Simulation summary

subsurface interstitial F under the Rh(111) surface, the most weakly bound atom of an adsorbed layer of 10.6 F atoms/nm² (6 per cell), with the others left on the surface, most stable site 2.15 to 4.3 Å deep by rev-vdW-DF2 (remark: this method missed its lab check on pure metals; metastable, as a structure with a displaced host atom lies lower) → energy with respect to surface-adsorbed F 4.60 eV
F absorbed interstitially just under the (111) surface of Al, 2.0 F atoms/nm², most stable site up to 2.15 Å deep by r²SCAN+rVV10 on rescaled rev-vdW-DF2 geometries (remark: the same calculation in rev-vdW-DF2 missed its lab check on pure metals; reference state: has an imaginary mode, so a lower structure may lie near) → energy with respect to surface-adsorbed F 1.68 eV
interstitial F in the subsurface of Al/Sc-terminated Al3Sc(111), the most weakly bound atom of an adsorbed layer of 10.3 F atoms/nm² (9 per cell), with the others left on the surface, most stable site up to 2.15 Å deep by r²SCAN+rVV10 on rescaled rev-vdW-DF2 geometries (remark: the same calculation in rev-vdW-DF2 missed its lab check on pure metals; reference state: metastable, as a structure with a displaced host atom lies lower) → energy with respect to surface-adsorbed F 1.43 eV
subsurface interstitial F under the W(110) surface, the most weakly bound atom of an adsorbed layer of 5.3 F atoms/nm² (3 per cell), with the others left on the surface, most stable site 2.15 to 4.3 Å deep by rev-vdW-DF2 (remark: this method missed its lab check on pure metals) → energy with respect to surface-adsorbed F 6.27 eV